First-principles data

At the HSE06-D3(BJ)//r2SCAN+rVV10 level, the etch step (*O)3SiF + HF(g) + NH3(g) → (*O)2SiF2 + *OH + NH3(g) (HF breaking the Si-O back bond, with NH3 as the proton's relay) on amorphous SiO2 surface with 1.4 free OH/nm² (Si center, neighbors before reaction F (1.58 Å), O (1.63 Å), O (1.63 Å) and O (1.65 Å), scission of the 1.65 Å bond, 1.45 nm² cell) (remark: not checked against measurements; one patch of a glass that a learned potential made; one site of one small amorphous model; the surface is metastable, as it has a lower form) shows an energy of co-adsorption of both molecules prior to reaction (exothermic negative) of -1.21 eV, a ΔE (separated reactants → separated products) of -2.00 eV, a reaction energy from separated reactants to separated products at the most favorable site found of -2.04 eV, a relative energy of the adsorbed product state (separated reactants = 0) of -2.57 eV and a desorption energy of the gas-phase product of 0.58 eV.